crystal & space group & method & remark & energy of mixing from Sr2Cu3O5 and Sr2Cu3S5 in the Immm structure [meV/atom] \\
\hline
Sr2Cu3S2O3 & Imm2 & DFT-LDA & doubtful: the cell and its end members may not have kept one structure & 161.0 \\